Computed values

[BEEF-vdW on rev-vdW-DF2 geometries] bare Ni(111), ordered monolayer of the alcohol C8H18O (R-OH → RO* + ½ H2, R = octyl), 5.5 molecules per nm², 2 per cell (remark: not checked against measurements; uncertain by about 0.2 μB): ΔM_spin of the FM slab upon adsorption = 0.1 μB per molecule
[BEEF-vdW on rev-vdW-DF2 geometries] clean Co(0001), ordered monolayer of the alcohol C18H38O (R-OH → RO* + ½ H2, R = octadecyl), 4.76 molecules/nm², 1 per cell (remark: not checked against measurements; uncertain by about 0.2 μB): ΔM_spin of the FM slab upon adsorption = 0.1 μB per molecule